Calculated properties

Task: estimate the DD-PBE0 on HSE06 geometries result for a platinum dopant on a gallium site (PtGa) in cubic gallium arsenide (charge +1, spin 1, about Cs symmetry, nucleus: As with 4 Ga at 2.45 to 2.46 Å, 6.2 Å from the atom with the most spin, mean of 2 alike, the lower in isotropic coupling's size of 2 such) (remark: the ground state is unsure; sensitive to the k-mesh).
Answer: quadrupole coupling eQVzz/h of ⁷⁵As 9.15 MHz and net spin on the atom (in its Voronoi cell) 0.037 electrons